Simulation summary

With GGA-PBE, we obtain for a neutral vacancy on the Al sublattice (VAl) in B3 aluminium arsenide (supercell of 32 atoms) (remark: doubtful: the moment doesn't fit the electron count, so bands are partly filled on this k-mesh) a total spin magnetic moment of the cell of 1.888 Bohr magnetons and a largest single-site spin moment (m_max) of 0.163 Bohr magnetons.
With GGA-PBE, we obtain for Al substituting for Ge in Tl2MnGeTe4 (space group I-42m) (1 in 4) (remark: doubtful) a total spin magnetic moment of the cell of 0.005 Bohr magnetons and a largest single-site spin moment (m_max) of 4.681 Bohr magnetons.
With GGA-PBE, we obtain for a Sb-for-Zr substitution (SbZr) in t-zirconium(IV) oxide (substituted fraction x = 1/8) a total spin magnetic moment of the cell of 1 Bohr magnetons and a largest single-site spin moment (m_max) of 0.141 Bohr magnetons.
Calculations on a neutral Zn vacancy in Mg4ZnO5 (space group R-3m) (40-atom cell) with GGA-PBEsol (remark: doubtful) yield a total spin magnetic moment of the cell of 1.998 Bohr magnetons.
Calculations on a neutral Cl interstitial (Cl_i) in CsICl2 (cesium dichloroiodate) (space group R-3m) (supercell of 32 atoms) with LDA yield a total spin magnetic moment of the cell of 1 Bohr magnetons and a largest single-site spin moment (m_max) of 0.202 Bohr magnetons.
Calculations on a neutral Si vacancy (site 1 of 2) in GeSi5N8 (space group I-4) (28-atom cell) with GGA-PBE yield a total spin magnetic moment of the cell of 4 Bohr magnetons and a largest single-site spin moment (m_max) of 0.455 Bohr magnetons.
Calculations on a Cl-for-O substitution (ClO) (site 2 of 2) in BaSr2Ti3O9 (space group P-3m1) (substituted fraction x = 1/18) with r²SCAN (remark: doubtful) yield a total spin magnetic moment of the cell of 0.131 Bohr magnetons and a largest single-site spin moment (m_max) of 0.044 Bohr magnetons.
Calculations on a P-for-Se substitution (PSe) in β-indium(II) selenide (substituted fraction x = 1/16) with optB88-vdW (remark: doubtful: the moment doesn't fit the electron count, so bands are partly filled on this k-mesh) yield a total spin magnetic moment of the cell of 0.555 Bohr magnetons and a largest single-site spin moment (m_max) of 0.119 Bohr magnetons.
With B3LYP, we obtain for a neutral Cu-on-In antisite (CuIn) in Cu2InAlO4 (space group P-3m1) (supercell of 32 atoms) (remark: doubtful) a total spin magnetic moment of the cell of 2 Bohr magnetons.
With LDA, we obtain for a N-for-C substitution (NC) in zinc-blende titanium(IV) carbide (N doping level: 25%) (remark: doubtful) a total spin magnetic moment of the cell of 0.000 Bohr magnetons and a largest single-site spin moment (m_max) of 0.000 Bohr magnetons.
Calculations on a Cl-for-Se substitution (ClSe) in Li3PSeS3 (space group Cm) (substituted fraction x = 1/8) with PBEsol+D3 yield a total spin magnetic moment of the cell of 1 Bohr magnetons and a largest single-site spin moment (m_max) of 0.408 Bohr magnetons.
Calculations on an Al-for-Si substitution (AlSi) in MoCoSi (space group F-43m) (Al doping level: 12.5%) with BLYP yield a total spin magnetic moment of the cell of 4.698 Bohr magnetons and a largest single-site spin moment (m_max) of 0.457 Bohr magnetons.
Calculations on an Al-for-Ge substitution (AlGe) in GeSiO4 (space group I-4) (substituted fraction x = 1/5) with PBE+D3 yield a total spin magnetic moment of the cell of 1 Bohr magnetons and a largest single-site spin moment (m_max) of 0.107 Bohr magnetons.
Calculations on a neutral vacancy on the N sublattice (VN) (next to 2 Ge and 1 Si) in GeSiN2O (space group P1) (supercell of 30 atoms) with GGA-PBEsol (remark: doubtful: it relaxed to a cell whose proportions differ from the given one's by over 8%) yield a total spin magnetic moment of the cell of 1 Bohr magnetons and a largest single-site spin moment (m_max) of 0.272 Bohr magnetons.
Calculations on a Ni-for-Li substitution (NiLi) (4-fold site) in Li4NI (space group R-3m) (Ni doping level: 25%) with GGA-PBE yield a total spin magnetic moment of the cell of 1 Bohr magnetons and a largest single-site spin moment (m_max) of 0.732 Bohr magnetons.
With GGA-PBE, we obtain for a W-for-Ta substitution (WTa) in LiNbO3-type lithium metatantalate (substituted fraction x = 1/8) (remark: doubtful) a total spin magnetic moment of the cell of 0.333 Bohr magnetons and a largest single-site spin moment (m_max) of 0.254 Bohr magnetons.
Calculations on a neutral vacancy on the P sublattice (VP) in Al2PAs (space group R3m) (supercell of 28 atoms) with TPSS yield a total spin magnetic moment of the cell of 1.01 Bohr magnetons and a largest single-site spin moment (m_max) of 0.057 Bohr magnetons.
Calculations on a neutral vacancy on the Ti sublattice (VTi) (site 1 of 2) in Ti2Pt2GeSi (space group P-4m2) (48-atom supercell at -0.75% (001) epitaxial strain) with r²SCAN (remark: doubtful) yield a total spin magnetic moment of the cell of 2 Bohr magnetons.
With GGA-PBEsol, we obtain for a neutral Co-on-Al antisite (CoAl) (site 4 of 4) in CoAl7 (space group P-6m2) (supercell of 32 atoms) (remark: doubtful) a total spin magnetic moment of the cell of 1.143 Bohr magnetons.
With GGA-PBE, we obtain for N substituting for S in Li5CuO2S (space group P4/mmm) (1 in 4) (remark: doubtful) a total spin magnetic moment of the cell of 1 Bohr magnetons.
Calculations on a Hg-for-B substitution (HgB) (site 4 of 4) in B6P5N (space group Cm) (substituted fraction x = 1/24) with GGA-PBEsol (remark: doubtful: the moment doesn't fit the electron count, so bands are partly filled on this k-mesh) yield a total spin magnetic moment of the cell of 0.856 Bohr magnetons and a largest single-site spin moment (m_max) of 0.100 Bohr magnetons.
Calculations on a N-for-O substitution (NO) (site 1 of 4) in Y2TaNbO8 (space group C2) (substituted fraction x = 1/16) with r²SCAN yield a total spin magnetic moment of the cell of 1 Bohr magnetons and a largest single-site spin moment (m_max) of 0.583 Bohr magnetons.
Calculations on a neutral Ga vacancy (site 3 of 4) in Ga2AlAsSb2 (space group Cm) (36-atom cell) with GGA-PBE (remark: doubtful) yield a total spin magnetic moment of the cell of 0.104 Bohr magnetons and a largest single-site spin moment (m_max) of 0.012 Bohr magnetons.
With optB88-vdW, we obtain for a neutral Mn interstitial (Mn_i) in Mn5O8 (space group C2/m) (supercell of 26 atoms) (remark: doubtful: the moment doesn't fit the electron count, so bands are partly filled on this k-mesh) a total spin magnetic moment of the cell of 2.768 Bohr magnetons and a largest single-site spin moment (m_max) of 4.125 Bohr magnetons.
With GGA-PBE, we obtain for a Si-for-B substitution (SiB) in a sheet of BN (boron nitride) (substituted fraction x = 1/16) a total spin magnetic moment of the cell of 1 Bohr magnetons and a largest single-site spin moment (m_max) of 0.250 Bohr magnetons.
Calculations on an As-for-S substitution (AsS) in wurtzite cadmium monosulfide (25% As doping, -0.8% biaxial strain in the (0001) plane) with HSE (remark: doubtful: the k-mesh, or the interpolation on it, may be too coarse) yield a total spin magnetic moment of the cell of 0.000 Bohr magnetons and a largest single-site spin moment (m_max) of 0.000 Bohr magnetons.
Calculations on a neutral Mo vacancy in WMoO6 (space group P4/n) (32-atom cell) with GGA-PBEsol yield a total spin magnetic moment of the cell of 6.001 Bohr magnetons and a largest single-site spin moment (m_max) of 1.327 Bohr magnetons.
Calculations on Ge substituting for Al (site 1 of 4) in Al4TeSeS2 (space group P3m1) (1 in 16) with PBE+D3(BJ) (remark: doubtful) yield a total spin magnetic moment of the cell of 0.084 Bohr magnetons and a largest single-site spin moment (m_max) of 0.009 Bohr magnetons.
With LDA, we obtain for a neutral vacancy on the In sublattice (VIn) in InAlS3 (space group R-3) (supercell of 30 atoms) a total spin magnetic moment of the cell of 2.901 Bohr magnetons and a largest single-site spin moment (m_max) of 0.475 Bohr magnetons.
Calculations on a neutral vacancy on the In sublattice (VIn) in InAlN2 (space group P3m1) (supercell of 36 atoms) with GGA-PBEsol yield a total spin magnetic moment of the cell of 2.997 Bohr magnetons and a largest single-site spin moment (m_max) of 0.444 Bohr magnetons.
Calculations on a neutral Ba interstitial in BaTiS3 (space group Pm) (30-atom cell) with GGA-PBE (remark: doubtful) yield a total spin magnetic moment of the cell of 0.444 Bohr magnetons and a largest single-site spin moment (m_max) of 0.070 Bohr magnetons.
With GGA-PBEsol, we obtain for a neutral Ge vacancy (site 4 of 9) in Ge3Si (space group P3m1) (36-atom cell) (remark: doubtful: the moment doesn't fit the electron count, so bands are partly filled on this k-mesh) a total spin magnetic moment of the cell of 0.545 Bohr magnetons and a largest single-site spin moment (m_max) of 0.125 Bohr magnetons.